{"formula": "BeHgSiSe4", "sg": "I-4", "xc": "HSE06", "formation energy [eV/atom]": -0.55}
{"formula": "CaK2Mn2Te4", "sg": "Cm", "xc": "r2SCAN", "formation energy [eV/atom]": -1.19}
{"formula": "AlC3Ti5V", "sg": "R3m", "xc": "r2SCAN", "remark": "doubtful: it includes the strain energy of another functional's geometry", "formation energy [eV/atom]": -0.70}
{"formula": "Ta2GaC", "sg": "R-3m", "xc": "PBEsol+SOC", "remark": "doubtful: it includes the strain energy of another functional's geometry", "formation energy [eV/atom]": -0.49}
{"formula": "Al3As2B2P3", "sg": "R3m", "xc": "r2SCAN", "formation energy [eV/atom]": -0.31}
{"formula": "K4CdZnSn2", "sg": "Cm", "xc": "r2SCAN", "formation energy [eV/atom]": -0.27}
{"formula": "BiPTi2", "sg": "P63/mmc", "xc": "RPA@r2SCAN", "formation energy [eV/atom]": -0.82}
{"formula": "CPb2Si5", "sg": "P3m1", "xc": "PBEsol", "formation energy [eV/atom]": 0.66}
{"formula": "Li8Sn", "sg": "I4/mmm", "xc": "PBEsol", "formation energy [eV/atom]": -0.18}
{"formula": "Ga7Ti3", "sg": "C2/m", "xc": "SG4", "formation energy [eV/atom]": -0.50}
{"formula": "Cd4STe3", "sg": "P3m1", "xc": "r2SCAN", "formation energy [eV/atom]": -0.58}
{"formula": "Cr2Ge2Sc", "sg": "I4/mmm", "xc": "HSE06", "formation energy [eV/atom]": -0.41}
{"formula": "CrMn2Al5", "sg": "I4/mmm", "xc": "RPA@PBEsol", "remark": "doubtful: it includes the strain energy of another functional's geometry", "formation energy [eV/atom]": -0.18}
{"formula": "FeB-type hafnium monosilicide", "sg": "Pnma", "xc": "LDA", "formation energy [eV/atom]": -0.90, "observed": "formation enthalpy -34 kcal/mol, or -0.737 eV/atom (298 K, listed as formation energy)"}
{"formula": "PbGe2Se2Te", "sg": "P3m1", "xc": "SCAN", "formation energy [eV/atom]": -0.24}
{"formula": "Zn2SSe", "sg": "R3m", "xc": "r2SCAN+D3(BJ)", "remark": "doubtful: it includes the strain energy of another functional's geometry", "formation energy [eV/atom]": -0.93}
{"formula": "Ni2Pd", "sg": "P-3m1", "xc": "MACE-MPA-0 (machine-learned potential)", "formation energy [eV/atom]": 0.08}
{"formula": "N2TeZr2", "sg": "P63/mmc", "xc": "r2SCAN", "formation energy [eV/atom]": -1.69}
{"formula": "Mn3Si", "sg": "Fm-3m", "xc": "r2SCAN", "formation energy [eV/atom]": -0.10, "observed": "formation enthalpy -103 kJ/mol (298 K)"}
{"formula": "VW3", "sg": "Immm", "xc": "MS-B86bl", "remark": "doubtful: it includes the strain energy of another functional's geometry", "formation energy [eV/atom]": -0.11}
{"formula": "Ni2SbSc", "sg": "Fm-3m", "xc": "vdW-DF-C09", "remark": "doubtful: it includes the strain energy of another functional's geometry", "formation energy [eV/atom]": -0.54}
{"formula": "Ca2LaNaSe4", "sg": "Cmmm", "xc": "r2SCAN+D3(BJ)", "remark": "doubtful: it includes the strain energy of another functional's geometry", "formation energy [eV/atom]": -2.18}
{"formula": "Tl2Rb2TeSe", "sg": "C2/c", "xc": "r2SCAN", "remark": "doubtful: it includes the strain energy of another functional's geometry", "formation energy [eV/atom]": -0.74}
{"formula": "Ti2N2O", "sg": "Cmc21", "xc": "PBEsol", "formation energy [eV/atom]": -1.90}
{"formula": "C10H6I6N2O2", "sg": "P-1", "xc": "SevenNet-0+D3(BJ) (machine-learned potential)", "remark": "doubtful: it relaxed to a cell whose proportions differ from the given one's by over 8%", "formation energy [eV/atom]": -0.17}
{"formula": "Pt2SrZn3", "sg": "P6/mmm", "xc": "vdW-DF-C09", "remark": "doubtful: it includes the strain energy of another functional's geometry", "formation energy [eV/atom]": -0.61}
{"formula": "RbAg3F6", "sg": "Cmmm", "xc": "WC", "remark": "doubtful: it includes the strain energy of another functional's geometry", "formation energy [eV/atom]": -1.47}
{"formula": "Fe3NiO6", "sg": "Cmmm", "xc": "r2SCAN+rVV10", "remark": "not the ground state", "formation energy [eV/atom]": -1.33}
{"formula": "CCr3N3Nb", "sg": "P3m1", "xc": "r2SCAN", "formation energy [eV/atom]": -0.43}
{"formula": "Al2O6Zn3", "sg": "R3m", "xc": "LDA", "remark": "doubtful: it includes the strain energy of another functional's geometry", "formation energy [eV/atom]": -2.36}
{"formula": "Cu2In5", "sg": "C2/m", "xc": "PBEsol", "formation energy [eV/atom]": 0.12}
{"formula": "ordered Mg0.5Hg0.5S0.25Se0.75", "sg": "R3m", "xc": "r2SCAN+rVV10", "formation energy [eV/atom]": -0.85}